Simulation summary

crystal	symmetry	case	method	density of states within about 0.2 eV of the Fermi level [states/eV per atom]
WAs	I41md	(110) surface, 5.9 Å film	r2SCAN+rVV10	0.533